Computed values

| Crystal | Symmetry | Case | Theory | Remark | Result |
|---|---|---|---|---|---|
| Mn1 S6 Ti1 Zr2 | R3 | Co-on-Mn substitution, 1 in 4 | DFT-PBEsol | - | lattice constant a 6.126 Å; lattice constant c 17.35 Å; mean distance from the doped site to its 6 nearest neighbours 2.430 Å; change in volume per atom -0.851 % |
| A15 V3Ir | - | Pt-on-Ir substitution, 12.5% Pt | DFT-r2SCAN | - | lattice constant a 4.760 Å; mean distance from the doped site to its 12 nearest neighbours 2.679 Å; change in volume per atom 0.241 % |
| Ag1 Cl6 Fr2 Sc1 | Fm-3m | - | DFT-HSE06 | - | lattice constant a 10.61 Å; density 4.510 g/cm³; mean distance to the nearest neighbour 2.784 Å; mean distance from Fr to its 12 nearest neighbours 3.755 Å |
| T′-La4Ni3O8 | - | vanadium-on-Ni substitution (site 1 of 2), 1 in 6 | DFT-r2SCAN | - | lattice constant a 3.975 Å; lattice constant c 26.22 Å; mean distance from the doped site to its 4 nearest neighbours 1.958 Å; change in volume per atom 1.937 % |
| Co8 Fe1 Ni3 | P-31m | - | DFT-r2SCAN | - | lattice constant a 4.292 Å; lattice constant c 8.094 Å; density 9.046 g/cm³; mean distance to the nearest neighbour 2.474 Å; shortest distance between two atoms 2.472 Å |
| C1 Ge3 Si3 Sn1 | Pmm2 | - | DFT-r2SCAN | - | lattice constant a 3.766 Å; lattice constant b 7.701 Å; lattice constant c 5.348 Å |
| Ag2HgSnSe2Te2 | C2 | Au substituting for Ag, 1 in 8 | DFT-r2SCAN | - | lattice constant a 13.99 Å; lattice constant b 6.271 Å; lattice constant c 6.224 Å; mean distance from the doped site to its 4 nearest neighbours 2.729 Å; change in volume per atom -0.403 % |
| Ba2 Se3 | I4_1md | - | DFT-r2SCAN | - | lattice constant a 6.206 Å; lattice constant c 16.90 Å |
| Al1 As6 In5 | C2 | Sn-on-Al substitution, 1 in 4 | DFT-r2SCAN | - | lattice constant a 6.063 Å; lattice constant b 18.20 Å; lattice constant c 6.066 Å; mean distance from the doped site to its 4 nearest neighbours 2.655 Å; change in volume per atom 1.717 % |
| In2Ga3Al2Sb7 | Imm2 | - | DFT-r2SCAN | - | lattice constant a 4.435 Å; lattice constant b 4.438 Å; lattice constant c 43.77 Å |
| 1T-NbTe2 | P-3m1 | Bi substituting for Te, 5.56% Bi | r2SCAN+D3(BJ) | doubtful: the cells may differ in a second way, such as a distortion that only some of them made, so their differences needn't come from the stated change | lattice constant a 3.682 Å; lattice constant c 6.816 Å; mean distance from the doped site to its 3 nearest neighbours 2.941 Å; change in volume per atom -0.964 % |
| Pt6 Sn1 Zr1 | P4/mmm | Ga-on-Sn substitution, 1 in 4 | DFT-r2SCAN | - | lattice constant a 4.010 Å; lattice constant c 8.028 Å; mean distance from the doped site to its 12 nearest neighbours 2.817 Å; change in volume per atom -1.030 % |
| tetragonal YC2 | I4/mmm | La-on-Y substitution, 1 in 8 | DFT-r2SCAN | - | lattice constant a 3.713 Å; lattice constant c 6.238 Å; mean distance from the doped site to its 10 nearest neighbours 2.725 Å; change in volume per atom 2.904 % |
| Fe1 La1 Si2 | Cmcm | - | DFT-r2SCAN | - | lattice constant a 4.161 Å; lattice constant b 17.17 Å; lattice constant c 4.039 Å; density 5.774 g/cm³; mean distance to the nearest neighbour 2.511 Å; shortest distance between two atoms 2.251 Å |
| As2 Cs3 Na3 | R-3m | Sb-on-As substitution, 1 in 8 | DFT-r2SCAN | - | lattice constant a 6.768 Å; lattice constant c 25.16 Å; mean distance from the doped site to its 3 nearest neighbours 3.015 Å; change in volume per atom 1.924 % |
| Hf4 S10 Ti1 | P-3m1 | Sb-on-Ti substitution, 1 in 4 | r2SCAN+D3(BJ) | - | lattice constant a 3.611 Å; lattice constant c 29.20 Å; mean distance from the doped site to its 6 nearest neighbours 2.561 Å; change in volume per atom 1.078 % |